When Ti₂SrEuO₆ (I4̄2m, No. 121) (at 4 gigapascals) is calculated with HSE12s, the magnetic moment is 0.70 μB/atom.

When GaVF₃ (Pm3̄m, No. 221) ((001) plane strained biaxially by -1%) is calculated with PBEsol+U, the magnetic moment is 0.00 μB/atom.

We ran GGA-PBEsol on Ni₉Mn₂Hf (P4/mmm, No. 123) (+0.75% [100] uniaxial strain) and found that its magnetic moment is 0.74 μB/atom.

We ran optPBE-vdW on Pd₉FeTi₂ (P4/mmm, No. 123) and found that its magnetic moment is 0.36 μB/atom.